CaTi2O5 [Pmmn], T = 600 K
functional: DFT (r2SCAN)
κ_L,a: 4.7 W/(m K)
b-axis lattice thermal conductivity: 3.0 W/(m K)
lattice thermal conductivity along the c axis: 2.5 W/(m K)

MgGa2SnAs4 [I-42m], electrons
functional: r²SCAN + SOC
600 K Seebeck coefficient when doped to 1e+18 carriers per cubic centimeter: -259 μV/K
600 K Seebeck coefficient when doped to 1e+19 carriers per cubic centimeter: -122 μV/K
600 K Seebeck coefficient when doped to 1e+20 carriers per cubic centimeter: -94 μV/K